Computed values

crystal & space group & system & theory & remark & result \\
\hline
Ru2NiAl3 & Cmmm & +1.5% biaxial strain in the (001) plane & PBEsol & - & strain energy Es 6.525 meV atom⁻¹; average of the two in-plane principal stresses (tension taken as positive) 5.407 GPa \\
Pb2NbZrO6 & #225 & - & MACE-MPA-0 (machine-learned potential) & - & lowest zone-center optical phonon frequency (negative if imaginary) -132.6 cm⁻¹ \\
Ta6CN2 & #149 & - & WC & - & N(E) within ~0.2 eV of EF 0.300 states/eV per atom \\
GeIn2Te4 & - & free-standing 2D crystal, same cell size and shape as GeBi2Te4 & PBE & - & work function 5.23 eV \\
SnPtS4 & #164 & - & PBE+D3(BJ) & - & hole effective mass (harmonic mean over directions) 1.409 m_0; modulus of rigidity (Hill average) 29.16 GPa; E_Hill 72.12 GPa; elastic stiffness constant C11 165.8 GPa; elastic stiffness constant C12 47.81 GPa \\
NiAs & P63/mmc & started as wurtzite & revPBE & - & relative energy vs. the P63/mmc polymorph 320.7 meV atom⁻¹ \\
HfTa2C2Si & #164 & pressure: 2.5 GPa & LAK & - & N(E) within ~0.2 eV of EF 0.536 states/eV per atom \\
vanadium dihydride & #225 & same cell size and shape as TiH2 & MACE-MPA-0 (machine-learned potential) & without LO-TO splitting & top zone-centre optical mode 1152 cm⁻¹ \\